Calculated properties

Formula, Space group, Method, Result
orthorhombic lutetium dioxycarbonate, Cmcm, r²SCAN, mean Bader charge (Lu) 2.24 e; mean Bader charge (C) 2.39 e; mean Bader charge (O) -1.37 e
trigonal Mg2ZnF6, P-3m1, r²SCAN, mean Bader charge (Mg) 1.79 e; mean Bader charge (Zn) 1.53 e; mean Bader charge (F) -0.85 e